## orthorhombic Cs₂SO₄
DFT (r2SCAN) results
remark: the highest polar mode's
zone-center TO phonon frequency: 1132 cm^-1

## rutile MgF₂ (space group P4₂/mnm)
revPBE results
remark: the highest polar mode's
zone-center TO phonon frequency: 406 cm^-1

## cubic AlN (space group F-43m)
DFT (PBEsol) results
zone-center TO phonon frequency: 649 cm^-1
observed: zone-centre TO phonon 651 cm⁻¹ (zincblende)

## KPb₂Cl₅ (space group P2₁/c)
HSE06+D3 results
remark: it relaxed far from the starting structure; the highest polar mode's
zone-center TO phonon frequency: 223 cm^-1